Relaxed structures from a DFT study of these cases:
- an O vacancy with added N near the interface of amorphous SiO2 on β-Ga2O3(-201)
- an O vacancy near the interface of amorphous SiO2 on β-Ga2O3(-201)

They can include metastable forms and reference structures, such as a clean host or a free molecule. Learned potentials proposed many of the starting structures, and made any amorphous part.

A periodic cell (Ga60NO155Si33, charge +3, net moment 2 μB), relaxed in HSE06:
249
Lattice="10.5862 0 0 0.3246 10.5813 0 0 0 27.0751" pbc="T T T"
Ga 8.016 0.588 0.323
Ga 4.101 6.846 0.349
Ga 10.292 2.898 0.596
Ga 1.768 4.777 0.661
O 9.787 1.127 0.819
O 3.512 5.178 0.886
O 5.821 7.176 0.947
O 8.063 9.402 0.876
O 8.993 6.532 1
O 2.053 0.352 1.217
O 1.426 3.065 1.157
O 10.77 8.898 1.236
Ga 6.398 8.841 1.288
O 6.96 1.631 1.366
O 6.306 4.493 1.445
O 3.036 8.018 1.389
O 4.108 2.385 1.454
O 9.099 3.858 1.548
O 5.145 10.104 1.493
O 0.853 5.982 1.68
Ga 0.17 0.1 2.237
Ga 5.327 1.206 2.249
Ga 7.467 3.23 2.211
Ga 4.566 4.09 2.164
Ga 9.053 8.476 2.239
Ga 6.592 6.106 2.337
Ga 2.482 2.108 2.405
Ga 1.47 7.566 2.4
Ga 3.528 9.624 2.385
Ga 9.707 5.469 2.48
O 7.224 8.026 2.968
O 9.55 10.065 3.235
O 0.794 1.527 3.315
O 1.718 9.324 3.313
O 3.494 0.749 3.437
O 5.803 2.866 3.363
O 3.028 3.668 3.444
O 7.982 5.35 3.43
O 5.109 5.655 3.431
O 10.058 7.302 3.383
O 6.36 0.137 3.63
O 8.519 2.306 3.648
O 10.711 4.403 3.729
O 4.544 8.564 3.669
O 2.323 6.555 3.774
Ga 8.052 0.609 4.103
Ga 10.229 2.698 4.153
Ga 1.845 4.832 4.165
Ga 4.052 6.894 4.204
Ga 6.209 9.066 4.214
Ga 5.667 3.032 5.119
Ga 9.969 7.309 5.235
Ga 1.584 9.417 5.184
Ga 3.437 0.942 5.264
Ga 7.798 5.228 5.255
O 1.045 7.782 5.838
O 3.244 9.855 5.842
O 5.114 1.428 5.872
O 7.29 3.56 5.858
O 9.474 5.658 5.885
O 0.121 0.009 6.048
O 7.953 0.678 6.006
O 6.624 6.417 6.025
O 8.783 8.484 6.013
O 2.279 2.128 6.068
O 10.119 2.797 6.052
O 1.719 4.913 6.057
O 3.883 7.011 6.068
O 6.066 9.166 6.059
O 4.649 4.069 6.326
Ga 6.161 0.305 7.04
Ga 8.38 2.429 6.996
Ga 2.097 6.684 7.025
Ga 9.448 10.013 6.998
Ga 0.746 1.532 7.058
Ga 2.816 3.67 7.085
Ga 10.499 4.557 7.076
Ga 5.09 5.886 7.082
Ga 7.26 7.912 7.072
Ga 4.257 8.84 7.097
O 6.784 1.893 8.021
Ga 5.508 3.168 7.967
O 9.532 1.21 8.085
O 1.102 3.322 8.121
O 8.952 3.938 8.141
O 3.291 5.434 8.054
O 0.559 6.087 8.099
O 5.472 7.594 8.075
O 2.709 8.213 8.074
O 7.654 9.671 8.083
O 4.909 10.384 8.101
O 8.253 6.818 8.336
O 10.421 8.97 8.296
O 1.753 0.525 8.391
O 3.838 2.662 8.41
O 6.088 4.829 8.384
Ga 9.958 7.275 8.811
Ga 1.547 9.405 8.829
Ga 7.801 5.125 8.923
Ga 3.461 0.962 8.999
Ga 9.421 1.323 9.907
Ga 3.128 5.565 9.868
Ga 5.299 7.687 9.915
Ga 7.467 9.775 9.925
Ga 1.023 3.417 9.97
O 4.79 6.013 10.459
O 6.99 8.089 10.481
O 9.131 10.3 10.486
O 0.451 1.806 10.613
O 2.658 3.947 10.595
O 4.179 8.933 10.604
O 2.058 6.811 10.687
O 9.826 7.31 10.697
O 1.32 9.446 10.68
O 5.971 0.313 10.829
O 10.427 4.617 10.784
O 7.714 5.184 10.814
O 3.326 1.209 10.861
O 8.336 2.329 11.272
O 5.547 3.238 11.335
Ga 0.543 6.223 11.574
Ga 10.249 9.189 11.623
Ga 7.984 7.004 11.676
Ga 2.673 8.402 11.681
Ga 6.535 1.741 11.832
Ga 8.96 4.172 11.832
Ga 5.558 5.03 11.831
Ga 1.543 0.752 11.937
Ga 3.597 2.925 11.948
Ga 4.684 10.309 11.862
O 8.7 8.625 12.502
O 10.433 0.193 12.666
O 6.361 6.419 12.688
O 2.977 10.02 12.65
O 0.77 7.873 12.818
Ga 9.175 1.427 12.94
O 1.996 2.361 12.897
O 1.338 5.184 12.915
O 3.681 7.351 12.907
O 4.102 4.513 13.001
N 4.798 1.498 13.142
O 8.878 5.864 13.055
O 5.755 9.336 13.146
O 7.513 0.768 13.318
O 9.695 3.153 13.295
Ga 2.951 5.843 13.508
Ga 7.52 9.491 13.555
Ga 0.88 3.568 13.713
Ga 5.386 7.625 13.743
O 4.805 1.444 14.344
Si 8.468 6.556 14.532
Si 0.649 7.855 14.453
O 7.418 7.812 14.562
O 1.778 6.747 14.966
O 9.869 7.22 15.036
O 0.943 9.34 14.982
O 0.898 4.169 15.423
O 4.746 7.274 15.386
O 7.946 5.323 15.521
O 9.322 0.429 15.646
O 7.718 2.615 15.801
Si 1.581 5.473 16.04
Si 0.568 10.447 16.101
O 3.179 5.199 16.162
O 1.219 1.161 16.267
Si 7.262 4.088 16.29
O 5.661 4.165 16.291
Si 8.158 1.194 16.499
O 3.36 2.752 16.664
Si 4.782 8.029 16.773
O 6.891 0.284 16.899
Si 4.146 4.13 16.902
O 3.845 9.37 16.876
O 6.32 8.453 17.139
O 0.762 6.045 17.272
Si 2.127 1.973 17.372
O 0.55 9.618 17.46
O 8.909 1.65 17.849
O 7.833 4.114 17.965
O 4.178 7.129 17.994
Si 6.715 9.743 18.016
O 1.244 2.949 18.325
O 2.887 0.973 18.351
Si 3.757 10.053 18.36
O 4.29 4.553 18.46
O 9.067 6.277 18.666
Si 10.703 6.3 18.726
O 6.366 6.168 18.812
O 5.333 10.107 18.829
Si 8.374 2.716 18.901
Si 4.744 6.024 19.004
Si 0.958 9.235 18.977
O 7.964 9.482 19.018
Si 7.758 5.487 19.096
O 2.558 9.325 19.201
O 0.564 7.71 19.279
O 6.99 2.274 19.566
Si 0.624 3.529 19.714
O 0.651 5.137 19.68
O 9.633 3.109 19.776
O 10.512 10.152 19.837
Si 8.968 9.815 20.263
O 7.754 4.817 20.528
O 4.264 6.243 20.506
O 8.047 0.505 21.039
Si 6.854 1.574 21.059
O 1.328 3.099 21.067
O 5.409 0.909 21.233
O 9.072 8.584 21.299
O 3.258 10.32 21.716
Si 7.191 4.352 22.012
Si 4.319 5.688 22.041
O 7.226 2.741 22.102
O 5.651 4.773 22.137
Si 4.077 0.844 22.159
O 3.484 2.327 22.183
O 2.969 4.839 22.334
Si 2.286 3.374 22.35
O 0.862 8.824 22.531
Si 9.806 8.685 22.753
Si 2.139 9.805 22.832
O 8.201 5.012 23.056
O 4.477 6.914 23.059
O 1.176 0.609 23.333
O 9.247 10.04 23.454
O 9.301 7.378 23.554
O 4.564 0.505 23.656
O 1.417 3.133 23.715
O 3.061 9.217 24.015
Si 8.253 6.254 24.102
O 6.734 6.694 24.311
Si 0.871 1.761 24.393
Si 5.222 7.215 24.486
O 9.874 1.638 24.704
Si 4.383 9.935 24.653
Si 8.971 0.265 24.849
O 5.492 8.796 24.782
O 8.761 5.752 25.532
O 7.652 0.722 25.624
O 4.286 6.654 25.65
O 1.574 1.488 25.845
O 9.921 9.725 25.869
O 3.708 0.008 26.093
O 0.233 7.246 26.268
O 1.794 9.41 26.317
Si 2.213 0.223 26.651
O 0.154 4.638 26.682
Si 9.804 6.039 26.708
Si 0.364 8.797 26.653

A periodic cell (Ga60NO155Si33, charge +2, net moment 1 μB), relaxed in HSE06:
249
Lattice="10.5862 0 0 0.3246 10.5813 0 0 0 27.0751" pbc="T T T"
Ga 7.998 0.572 0.294
Ga 4.085 6.816 0.334
Ga 10.268 2.902 0.591
Ga 1.75 4.764 0.668
O 9.753 1.137 0.813
O 3.488 5.162 0.906
O 5.795 7.161 0.945
O 8.036 9.391 0.856
O 8.99 6.579 1.041
O 2.027 0.357 1.204
O 1.395 3.062 1.176
O 10.769 8.904 1.23
O 6.929 1.626 1.32
Ga 6.371 8.829 1.262
O 4.075 2.372 1.436
O 6.282 4.492 1.434
O 3.009 7.999 1.361
O 9.069 3.881 1.523
O 5.109 10.087 1.462
O 0.816 5.985 1.653
Ga 0.135 0.09 2.226
Ga 5.302 1.19 2.213
Ga 7.444 3.219 2.176
Ga 4.546 4.071 2.156
Ga 9.032 8.441 2.206
Ga 6.564 6.101 2.341
Ga 2.456 2.087 2.402
Ga 1.451 7.552 2.398
Ga 3.498 9.606 2.369
Ga 9.682 5.467 2.504
O 7.197 8.014 2.95
O 9.513 10.047 3.202
O 0.764 1.507 3.31
O 5.778 2.848 3.324
O 1.697 9.306 3.3
O 3.461 0.729 3.425
O 7.955 5.347 3.429
O 5.088 5.632 3.438
O 10.049 7.294 3.38
O 3.015 3.637 3.456
O 6.326 0.124 3.588
O 8.493 2.292 3.603
O 4.516 8.538 3.642
O 10.701 4.379 3.708
O 2.305 6.52 3.751
Ga 8.018 0.596 4.069
Ga 10.195 2.681 4.14
Ga 1.83 4.804 4.178
Ga 4.025 6.875 4.207
Ga 6.177 9.056 4.187
Ga 5.598 3.044 5.07
Ga 9.931 7.306 5.228
Ga 1.535 9.408 5.173
Ga 3.373 0.94 5.254
Ga 7.749 5.225 5.254
O 5.056 1.439 5.838
O 7.225 3.552 5.824
O 1.013 7.765 5.823
O 3.198 9.842 5.818
O 9.439 5.646 5.852
O 0.054 0.008 5.994
O 7.899 0.677 5.958
O 10.065 2.794 6.026
O 6.563 6.413 6.002
O 8.73 8.486 5.957
O 6.012 9.159 6.025
O 2.218 2.127 6.064
O 1.674 4.907 6.059
O 3.828 7.001 6.065
O 4.581 4.076 6.286
Ga 6.107 0.297 6.998
Ga 0.661 1.527 7.042
Ga 8.325 2.42 6.975
Ga 2.047 6.677 7.04
Ga 7.211 7.913 7.037
Ga 9.389 10.017 6.967
Ga 2.745 3.666 7.109
Ga 10.441 4.553 7.072
Ga 5.035 5.886 7.089
Ga 4.199 8.829 7.091
Ga 5.462 3.153 7.853
O 6.725 1.876 7.965
O 7.614 9.662 8.016
O 9.465 1.204 8.056
O 1.03 3.321 8.128
O 8.884 3.948 8.09
O 3.237 5.425 8.075
O 0.508 6.077 8.096
O 5.412 7.588 8.063
O 2.654 8.208 8.078
O 4.847 10.386 8.051
O 10.38 8.952 8.233
O 1.679 0.5 8.312
O 6.036 4.799 8.348
O 8.223 6.807 8.251
O 3.807 2.661 8.387
Ga 9.902 7.277 8.784
Ga 1.477 9.405 8.817
Ga 3.372 0.955 8.926
Ga 7.746 5.137 8.898
Ga 9.287 1.347 9.909
Ga 3.073 5.52 9.907
Ga 5.256 7.675 9.92
Ga 7.464 9.736 9.867
Ga 0.889 3.406 9.996
O 4.771 5.957 10.443
O 6.981 8.051 10.362
O 9.133 10.248 10.4
O 0.353 1.767 10.576
O 2.574 3.881 10.576
O 4.172 8.929 10.633
O 3.116 1.157 10.743
O 7.642 5.283 10.743
O 9.797 7.328 10.657
O 1.28 9.44 10.672
O 6.004 0.258 10.768
O 2.009 6.748 10.765
O 10.265 4.54 10.869
O 8.103 2.386 10.96
Ga 0.403 6.178 11.583
Ga 7.948 7.034 11.624
Ga 10.188 9.191 11.611
Ga 2.652 8.437 11.67
Ga 4.651 10.493 11.834
Ga 1.44 0.712 11.854
Ga 6.652 1.595 11.881
Ga 8.682 4.036 11.871
Ga 5.575 5.19 11.927
Ga 3.42 2.85 11.999
O 4.904 1.809 12.44
O 8.61 8.66 12.44
O 6.274 6.695 12.65
O 2.955 10.069 12.628
O 10.39 0.139 12.694
N 6.799 3.88 12.717
O 4.006 4.532 12.794
O 0.713 7.869 12.821
O 1.885 2.307 12.915
O 1.235 5.144 12.906
O 3.588 7.386 12.946
O 8.856 5.963 13.005
O 5.658 9.503 13.216
O 9.622 3.006 13.338
O 7.536 0.723 13.378
Ga 2.844 5.836 13.389
Ga 9.279 1.224 13.583
Ga 7.446 9.468 13.556
Ga 0.772 3.546 13.707
Ga 5.245 7.786 13.758
O 6.35 3.816 13.946
Si 8.449 6.627 14.49
Si 0.638 7.839 14.453
O 7.427 7.898 14.604
O 1.749 6.707 14.949
O 9.852 7.247 15.046
O 0.96 9.322 15.01
O 0.924 4.13 15.414
O 7.917 5.344 15.386
O 4.775 7.288 15.414
Si 7.013 4.014 15.473
O 9.409 0.563 15.552
O 7.742 2.593 15.754
Si 1.563 5.447 16.054
Si 0.642 10.445 16.118
O 3.155 5.22 16.244
O 1.302 1.135 16.269
O 5.653 4.165 16.297
Si 8.201 1.258 16.541
O 3.4 2.755 16.615
Si 4.85 7.997 16.827
O 6.999 0.26 16.915
Si 4.159 4.141 16.919
O 3.897 9.333 16.919
O 6.385 8.444 17.17
O 0.698 6.005 17.262
Si 2.199 1.979 17.369
O 0.518 9.66 17.489
O 9.026 1.659 17.839
Si 6.786 9.732 18.043
O 4.294 7.087 18.054
O 8.154 4.108 18.244
O 2.996 0.995 18.333
O 1.312 2.941 18.319
Si 3.822 10.063 18.377
O 4.321 4.51 18.486
Si 10.695 6.287 18.745
O 9.082 6.42 18.811
O 5.399 10.11 18.842
O 6.447 6.054 18.939
Si 8.538 2.71 18.972
Si 0.991 9.224 18.993
Si 4.839 5.953 19.057
O 8.016 9.469 19.056
Si 7.884 5.412 19.199
O 0.711 7.671 19.247
O 2.587 9.386 19.207
O 7.153 2.173 19.605
Si 0.707 3.472 19.743
O 0.601 5.077 19.675
O 9.809 2.847 19.943
O 10.541 10.097 19.891
Si 8.997 9.757 20.323
O 4.301 6.174 20.549
O 7.914 4.875 20.713
O 1.572 3.11 21.027
Si 6.922 1.535 21.089
O 8.038 0.384 21.165
O 5.426 0.951 21.22
O 9.135 8.495 21.32
O 3.298 10.329 21.749
O 7.274 2.699 22.146
Si 7.269 4.317 22.097
Si 4.396 5.668 22.093
Si 4.152 0.815 22.206
O 5.725 4.756 22.214
O 3.55 2.282 22.412
Si 2.371 3.363 22.408
O 3.059 4.821 22.451
O 0.919 8.783 22.555
Si 9.865 8.604 22.771
Si 2.18 9.787 22.852
O 4.538 6.927 23.083
O 8.223 4.897 23.245
O 1.198 0.574 23.372
O 9.281 9.944 23.478
O 4.726 0.35 23.64
O 9.384 7.287 23.576
O 1.374 3.128 23.691
O 3.105 9.194 24.03
Si 8.288 6.225 24.159
O 6.79 6.758 24.301
Si 0.841 1.758 24.376
Si 5.253 7.177 24.533
O 9.839 1.613 24.65
Si 4.414 9.907 24.695
Si 8.964 0.23 24.831
O 5.449 8.732 25
O 7.634 0.683 25.592
O 8.728 5.799 25.634
O 4.327 6.509 25.653
O 1.503 1.522 25.859
O 9.923 9.739 25.9
O 3.681 0.105 26.056
O 0.253 7.253 26.282
O 1.803 9.429 26.297
Si 2.189 0.261 26.636
O 0.147 4.642 26.681
Si 0.38 8.808 26.654
Si 9.821 6.062 26.76

A periodic cell (Ga60NO155Si33, charge +1, net moment 2 μB), relaxed in HSE06:
249
Lattice="10.5862 0 0 0.3246 10.5813 0 0 0 27.0751" pbc="T T T"
Ga 4.109 6.846 0.316
Ga 8.005 0.608 0.36
Ga 10.274 2.909 0.639
Ga 1.766 4.778 0.682
O 9.785 1.131 0.837
O 3.515 5.18 0.852
O 5.83 7.19 0.914
O 8.058 9.415 0.896
O 8.98 6.548 1.043
O 1.432 3.049 1.123
O 2.066 0.339 1.221
Ga 6.39 8.854 1.309
O 10.768 8.898 1.262
O 6.953 1.652 1.402
O 3.046 8.015 1.385
O 4.123 2.394 1.478
O 6.302 4.492 1.462
O 5.148 10.122 1.523
O 9.082 3.873 1.577
O 0.844 5.993 1.684
Ga 4.566 4.103 2.205
Ga 0.161 0.099 2.265
Ga 5.328 1.228 2.317
Ga 7.45 3.247 2.282
Ga 6.591 6.119 2.326
Ga 9.043 8.482 2.269
Ga 2.483 2.113 2.402
Ga 1.486 7.564 2.414
Ga 3.532 9.625 2.403
Ga 9.701 5.48 2.521
O 7.211 8.024 2.971
O 0.794 1.54 3.307
O 1.715 9.326 3.321
O 9.536 10.075 3.254
O 3.49 0.757 3.45
O 5.794 2.887 3.445
O 2.989 3.694 3.398
O 7.967 5.347 3.443
O 5.087 5.695 3.383
O 10.048 7.304 3.407
O 6.37 0.126 3.634
O 8.534 2.3 3.655
O 10.72 4.403 3.733
O 4.54 8.561 3.674
O 2.321 6.556 3.786
Ga 8.041 0.623 4.148
Ga 10.234 2.702 4.177
Ga 1.849 4.836 4.21
Ga 4.049 6.892 4.238
Ga 6.2 9.068 4.234
Ga 5.618 3.084 5.245
Ga 1.565 9.424 5.204
Ga 3.438 0.94 5.285
Ga 7.795 5.23 5.274
Ga 9.957 7.321 5.266
O 3.23 9.852 5.842
O 5.111 1.42 5.872
O 7.298 3.567 5.863
O 9.475 5.661 5.893
O 1.04 7.784 5.852
O 0.085 0.032 6.011
O 7.915 0.718 6.035
O 6.611 6.418 6.022
O 8.758 8.511 5.99
O 2.287 2.139 6.075
O 10.117 2.813 6.058
O 4.469 4.253 6.079
O 1.697 4.92 6.081
O 3.87 7.038 6.088
O 6.042 9.175 6.063
Ga 0.727 1.557 7.05
Ga 8.328 2.461 7.04
Ga 9.42 10.037 7.005
Ga 6.119 0.365 7.099
Ga 2.917 3.673 7.079
Ga 10.533 4.551 7.081
Ga 5.072 5.804 7.064
Ga 2.099 6.678 7.053
Ga 7.225 7.933 7.068
Ga 4.252 8.812 7.09
O 9.521 1.222 8.06
O 1.132 3.317 8.131
O 3.287 5.421 8.085
O 0.56 6.088 8.114
O 5.468 7.573 8.069
O 2.704 8.208 8.097
O 7.638 9.682 8.059
O 4.874 10.364 8.099
O 6.801 1.885 8.15
O 8.975 3.951 8.153
O 1.711 0.505 8.333
O 6.108 4.752 8.313
O 8.266 6.844 8.295
O 10.421 8.971 8.269
O 3.929 2.628 8.376
Ga 9.966 7.284 8.816
Ga 1.536 9.398 8.844
Ga 5.617 3.082 8.904
Ga 7.799 5.165 8.85
Ga 3.399 0.951 8.953
Ga 9.375 1.339 9.88
Ga 3.118 5.554 9.913
Ga 5.281 7.72 9.909
Ga 7.459 9.796 9.907
Ga 1.027 3.408 9.984
O 4.804 6.021 10.414
O 6.999 8.092 10.424
O 9.147 10.281 10.429
O 0.403 1.808 10.592
O 2.675 3.907 10.607
O 5.968 0.335 10.743
O 7.708 5.203 10.747
O 2.061 6.807 10.732
O 9.842 7.307 10.685
O 4.196 8.939 10.675
O 1.331 9.442 10.691
O 3.149 1.161 10.778
O 5.669 3.271 10.781
O 10.459 4.615 10.858
O 8.314 2.324 11.214
Ga 7.999 7.031 11.61
Ga 10.238 9.181 11.596
Ga 5.676 4.977 11.68
Ga 0.564 6.217 11.663
Ga 2.721 8.38 11.737
Ga 6.424 1.789 11.818
Ga 8.912 4.16 11.799
Ga 1.498 0.7 11.887
Ga 4.667 10.446 11.934
Ga 3.538 2.807 12.01
O 8.673 8.645 12.465
O 10.389 0.187 12.633
O 6.375 6.415 12.62
O 4.803 1.607 12.724
O 2.955 10.014 12.682
O 4.244 4.417 12.849
O 0.716 7.862 12.822
Ga 9.126 1.429 12.853
O 1.922 2.322 12.915
O 1.457 5.162 12.987
O 8.931 5.909 12.962
O 3.676 7.27 12.985
O 5.716 9.365 13.15
O 7.481 0.776 13.272
O 9.649 3.148 13.266
N 6.831 3.667 13.434
Ga 7.487 9.53 13.501
Ga 3.117 5.688 13.621
Ga 0.826 3.561 13.704
Ga 5.407 7.627 13.713
Si 8.411 6.569 14.428
O 7.372 7.834 14.489
Si 0.559 7.883 14.454
O 0.843 9.381 14.939
O 1.658 6.847 15.046
O 9.774 7.228 15.024
Si 6.973 3.907 15.214
O 7.814 5.289 15.285
O 0.695 4.204 15.405
O 4.817 7.233 15.389
O 9.213 0.353 15.679
O 7.665 2.54 15.696
O 3.103 5.135 15.702
O 5.489 4.012 15.819
Si 1.458 5.493 15.948
Si 0.456 10.405 16.122
O 1.101 1.112 16.331
Si 8.096 1.203 16.513
O 3.159 2.774 16.489
Si 4.065 4.093 16.57
Si 4.833 8.012 16.763
O 3.885 9.351 16.845
O 6.817 0.322 16.956
O 6.358 8.452 17.154
Si 2.06 1.955 17.354
O 0.87 5.928 17.355
O 0.49 9.49 17.435
O 8.897 1.637 17.828
O 4.22 7.123 17.987
Si 6.708 9.745 18.048
O 4.275 4.564 18.097
O 2.983 1.004 18.243
O 8.077 4.088 18.19
Si 3.77 10.059 18.312
O 1.228 2.892 18.376
O 9.075 6.388 18.695
O 6.404 6.033 18.781
Si 10.695 6.246 18.753
Si 8.419 2.695 18.936
Si 4.795 5.915 18.873
O 5.316 10.067 18.86
Si 0.954 9.165 18.951
Si 7.844 5.417 19.101
O 2.544 9.385 19.15
O 7.95 9.484 19.055
O 0.688 7.624 19.304
O 7.028 2.2 19.6
O 0.494 5.038 19.727
Si 0.578 3.432 19.771
O 10.514 10.073 19.825
O 9.672 2.829 19.933
Si 8.974 9.78 20.287
O 4.277 5.986 20.392
O 7.844 4.94 20.639
O 8.084 0.449 21.114
Si 6.912 1.543 21.089
O 1.385 3.078 21.092
O 5.469 0.861 21.297
O 9.086 8.546 21.325
O 3.296 10.289 21.73
Si 7.262 4.343 22.037
Si 4.371 5.615 21.983
O 7.286 2.725 22.117
Si 4.113 0.82 22.176
O 3.531 2.307 22.172
O 5.705 4.73 22.178
Si 2.332 3.348 22.365
O 3.016 4.809 22.369
O 0.876 8.797 22.543
Si 9.819 8.653 22.774
Si 2.154 9.783 22.828
O 4.51 6.894 22.958
O 8.242 4.931 23.163
O 1.185 0.592 23.305
O 9.271 10.003 23.498
O 9.323 7.341 23.579
O 4.531 0.522 23.704
O 1.469 3.101 23.737
O 3.056 9.195 24.026
Si 8.265 6.225 24.131
O 6.738 6.668 24.268
Si 0.912 1.726 24.395
Si 5.226 7.197 24.409
O 9.919 1.609 24.729
O 5.518 8.779 24.681
Si 4.389 9.902 24.655
Si 8.992 0.253 24.88
O 7.676 0.734 25.647
O 8.721 5.787 25.599
O 4.29 6.677 25.599
O 1.647 1.43 25.821
O 9.923 9.718 25.91
O 4.065 10.486 26.129
O 0.225 7.24 26.296
O 1.796 9.378 26.33
Si 2.243 0.174 26.665
O 10.718 4.643 26.708
Si 0.363 8.787 26.686
Si 9.79 6.044 26.756
